Simulation summary

When Li4ZnN2 in R-3m is calculated with PET-OMAD-S (machine-learned potential), the formation energy per atom is -0.46 eV/atom.
We ran PBEsol on ZrNbP in I4/mmm and found that its formation energy per atom is -1.11 eV/atom.
When RbScC2O6 in R-3 is calculated with mBEEF, the formation energy per atom is -2.37 eV/atom.
When SrFeCoSi2 in I-4m2 is calculated with r2SCAN, the formation energy per atom is -0.34 eV/atom.
We ran r2SCAN on Ca2SrSn2O7 in I4/mmm and found that its formation energy per atom is -2.53 eV/atom.
We ran mBEEF on LaCuGaAl2 in Imm2 (remark: doubtful: it includes the strain energy of another functional's geometry) and found that its formation energy per atom is -0.55 eV/atom.
When Cs2LiAlCl6 in Fm-3m is calculated with LDA, the formation energy per atom is -2.06 eV/atom.
When Ba2IrPdO6 in Fm-3m is calculated with HSE06 (remark: not the ground state; doubtful: it includes the strain energy of another functional's geometry), the formation energy per atom is -1.50 eV/atom.
When ordered Sc0.5Ga0.5N in Pmc2_1 is calculated with PET-MAD-S 1.6 (machine-learned potential), the formation energy per atom is -1.27 eV/atom.
We ran r2SCAN+D4 on SrAu2Te2 in P-3m1 (remark: doubtful: it includes the strain energy of another functional's geometry) and found that its formation energy per atom is -0.75 eV/atom.
When Ge5SSe3Te in R3m is calculated with r2SCAN, the formation energy per atom is -0.13 eV/atom.
We ran r2SCAN on Zr2MoAu in P4/mmm and found that its formation energy per atom is -0.37 eV/atom.
We ran HSE06 on La4IrZn3 in P4/mmm and found that its formation energy per atom is -0.43 eV/atom.
When Ta3TiC4 in Pmmm is calculated with PET-MAD-S 1.6 (machine-learned potential), the formation energy per atom is -0.85 eV/atom.
We ran rSCAN on LiCuInAlSe4 in I-4 and found that its formation energy per atom is -0.90 eV/atom.
We ran optB88-vdW on InMg5 in P4/mmm and found that its formation energy per atom is -0.02 eV/atom.
We ran LDA on CuHg2GaS4 in I-4 and found that its formation energy per atom is -0.48 eV/atom.
When In4HfO8 in C2/m is calculated with optB86b-vdW (remark: doubtful: it includes the strain energy of another functional's geometry), the formation energy per atom is -2.12 eV/atom.
We ran OFR2 on Pt5Au in P4/mmm and found that its formation energy per atom is 0.02 eV/atom.
We ran r2SCAN on La2PtAu in R3m and found that its formation energy per atom is -1.03 eV/atom.
When Ta3In3Al2 in P-62m is calculated with optB88-vdW (remark: doubtful: it includes the strain energy of another functional's geometry), the formation energy per atom is 0.19 eV/atom.
We ran RPA@r2SCAN on TiHfTaSe6 in P3m1 and found that its formation energy per atom is -1.17 eV/atom.
When NbNi5 in P-62m is calculated with vdW-DF-cx, the formation energy per atom is -0.20 eV/atom.
We ran r2SCAN on CGeSi6 in R3m and found that its formation energy per atom is 0.20 eV/atom.